DFT results

An isolated Cu impurity in CoHfSi in #62 was studied in r²SCAN (remark: it replaces Co; with a chemical potential of -0.61 eV for the replaced atom), where its dissolution energy from the elemental solute equals 0.03 eV.
An isolated Au impurity in Al₅Rh₂ in #194 was studied in r²SCAN (remark: it replaces Rh; with a chemical potential of -2.72 eV for the replaced atom), where its dissolution energy from the elemental solute equals -0.55 eV.
A dilute As solute in FeAl3Si2 in Pbcn was studied in r²SCAN (remark: it replaces Si; with a chemical potential of 0.0 eV for the replaced atom), where its dissolution energy from the elemental solute equals 0.00 eV.
An isolated P impurity in L21 Co₂FeGe was studied in r²SCAN (remark: it replaces Ge; with a chemical potential of -0.39 eV for the replaced atom), where its dissolution energy from the elemental solute equals -0.43 eV.
Within r²SCAN, an isolated Cr impurity in As₂BaCuTi in #119 (remark: it replaces Ti; with a chemical potential of -1.73 eV for the replaced atom) is found to have a dissolution energy from the elemental solute of -1.03 eV.
An isolated Sb impurity in hexagonal titanium diboride was studied in r²SCAN (remark: it replaces Ti; with a chemical potential of -3.35 eV for the replaced atom), where its dissolution energy from the elemental solute equals 6.18 eV.
Within r²SCAN, an isolated La impurity in CaF2-type nickel disilicide (remark: it replaces Si; with a chemical potential of -0.1 eV for the replaced atom) is found to have a dissolution energy from the elemental solute of 2.88 eV.
Within r²SCAN, an isolated Mg impurity in Ag₂AlSc in #225 (remark: it replaces Al; with a chemical potential of -0.43 eV for the replaced atom) is found to have a dissolution energy from the elemental solute of -0.09 eV.
Within r²SCAN, an isolated Sr impurity in As₂Co₂Eu in #139 (remark: it replaces Eu; with a chemical potential of -2.47 eV for the replaced atom) is found to have a dissolution energy from the elemental solute of -2.10 eV.
Within r²SCAN, an isolated S impurity in GePtZr in #62 (remark: it replaces Ge; with a chemical potential of -0.78 eV for the replaced atom) is found to have a dissolution energy from the elemental solute of -0.09 eV.
A dilute Nb solute in B2 RuAl in Pm-3m was studied in r²SCAN (remark: it replaces Al; with a chemical potential of -1.42 eV for the replaced atom), where its dissolution energy from the elemental solute equals -1.65 eV.
A dilute Ga solute in YNi2Si in Pnma was studied in r²SCAN (remark: it replaces Si; with a chemical potential of -1.57 eV for the replaced atom), where its dissolution energy from the elemental solute equals -0.96 eV.
Within r²SCAN, an isolated Ga impurity in alpha-moly disilicide in #139 (remark: it replaces Si; with a chemical potential of -0.55 eV for the replaced atom) is found to have a dissolution energy from the elemental solute of -0.03 eV.
Within r²SCAN, an isolated Si impurity in L12 GeMn₃ in #221 (remark: it replaces Ge; with a chemical potential of -0.48 eV for the replaced atom) is found to have a dissolution energy from the elemental solute of -0.79 eV.
Within r²SCAN, a dilute As solute in Mn3Al10 in P63/mmc (remark: it replaces Al; with a chemical potential of -0.1 eV for the replaced atom) is found to have a dissolution energy from the elemental solute of 0.32 eV.
A dilute Co solute in Ti8ON7 in Fm-3m was studied in r²SCAN (remark: it replaces Ti; with a chemical potential of -1.0 eV for the replaced atom), where its dissolution energy from the elemental solute equals 2.55 eV.
A dilute Mn solute in ZrCu4Ag in F-43m was studied in r²SCAN (remark: it replaces Ag; with a chemical potential of -0.14 eV for the replaced atom), where its dissolution energy from the elemental solute equals 0.04 eV.
An isolated Nb impurity in ε-cobalt monosilicide was studied in r²SCAN (remark: it replaces Si; with a chemical potential of -0.96 eV for the replaced atom), where its dissolution energy from the elemental solute equals 0.75 eV.
Within r²SCAN, an isolated Si impurity in Al₉Co₂Sr in #191 (remark: it replaces Al; with a chemical potential of -0.35 eV for the replaced atom) is found to have a dissolution energy from the elemental solute of -0.24 eV.
An isolated Y impurity in rhombohedral elemental bismuth was studied in r2SCAN+rVV10 (remark: it replaces Bi), where its dissolution energy from the elemental solute equals -0.83 eV, its solution energy at the solubility limit equals 1.46 eV and its volume change equals -10.7 Å³ per solute atom.
A dilute Si solute in V2B3 in Cmcm was studied in r²SCAN (remark: it replaces V; with a chemical potential of -1.53 eV for the replaced atom), where its dissolution energy from the elemental solute equals 1.99 eV.
Within r²SCAN, a dilute Ir solute in YMg2Cu9 in P63/mmc (remark: it replaces Cu; with a chemical potential of -0.1 eV for the replaced atom) is found to have a dissolution energy from the elemental solute of -0.68 eV.
An isolated Si impurity in CaGa₄ in #12 was studied in r²SCAN (remark: it replaces Ga; with a chemical potential of -0.17 eV for the replaced atom), where its dissolution energy from the elemental solute equals 0.46 eV.
Within r²SCAN, an isolated Cr impurity in Ni₃PtSi₄ in #11 (remark: it replaces Ni; with a chemical potential of -0.85 eV for the replaced atom) is found to have a dissolution energy from the elemental solute of 0.03 eV.
An isolated Y impurity in InNi₃ in #194 was studied in r²SCAN (remark: it replaces In; with a chemical potential of -0.44 eV for the replaced atom), where its dissolution energy from the elemental solute equals -0.81 eV.
An isolated V impurity in NiScSn in #189 was studied in r²SCAN (remark: it replaces Sc; with a chemical potential of -1.41 eV for the replaced atom), where its dissolution energy from the elemental solute equals 0.49 eV.
Within r²SCAN, a dilute Cu solute in Ti3SiC2 in P63/mmc (remark: it replaces Si; with a chemical potential of -0.65 eV for the replaced atom) is found to have a dissolution energy from the elemental solute of 0.45 eV.
Within r²SCAN, an isolated Al impurity in titanium diantimonide in #140 (remark: it replaces Sb; with a chemical potential of -0.12 eV for the replaced atom) is found to have a dissolution energy from the elemental solute of 0.62 eV.
Within r²SCAN, an isolated Cu impurity in Mg₇RuY₃ in #194 (remark: it replaces Ru; with a chemical potential of -0.75 eV for the replaced atom) is found to have a dissolution energy from the elemental solute of -0.01 eV.
Within r²SCAN, a dilute Co solute in eta-Mn3N2 in I4/mmm (remark: it replaces Mn; with a chemical potential of -0.29 eV for the replaced atom) is found to have a dissolution energy from the elemental solute of 0.55 eV.
A dilute Sn solute in Mo in Im-3m was studied in r²SCAN (remark: it replaces Mo), where its dissolution energy from the elemental solute equals 0.60 eV, its solution energy at the solubility limit equals 0.60 eV, its volume change equals 3.9 Å³ per solute atom and its strongest impurity–vacancy binding energy (vacancy on a neighbouring site) equals 0.59 eV.
Within r²SCAN, dilute substitutional B on the Ge site in A15 triniobium germanide (remark: with a chemical potential of -1.53 eV for the replaced atom) is found to have a dissolution energy from the elemental solute of 0.70 eV.